DFT results

## WAs2 (tungsten diarsenide) [C2/m]
HSE03 results
D(E) averaged from about 0.4 eV below to about 0.4 eV above EF: 0.325 states/eV per atom

## LaMn2SiN [Cmcm]
N12 results
remark: not the ground state; doubtful: it includes the strain energy of another functional's geometry
formation energy per atom: -0.81 eV atom⁻¹

## SrLa2Cu4Ag2 [Amm2]
PET-OMAD-S (machine-learned potential) results
remark: doubtful: it relaxed to a cell whose proportions differ from the given one's by over 8%
formation energy per atom: -0.11 eV atom⁻¹

## Cs2AgAuTe2 [P-6m2], Sr substituting for Cs (Sr_Cs), 1 of 8 replaced
HSE06 results
calculated HOMO-LUMO energy gap ΔEHL: 0.000 eV

## HfTe, (11-20) film, about 7 Å thick, with S for the outermost Te
r2SCAN results
VBM depth below vacuum: 3.45 eV

## CrB-type LaGa [Cmcm]
r2SCAN results
V/N: 28.1 Å3/atom

## FeCo4Ni7 [P-1], (001) surface, 6.0 Å slab
HSE03 results
magnetic moment: 1.40 μB/atom

## Hf2SnS5Se [Cm], isolated sheet, 1 layer thick
r2SCAN+D3(BJ) results
formation energy per atom: -1.30 eV atom⁻¹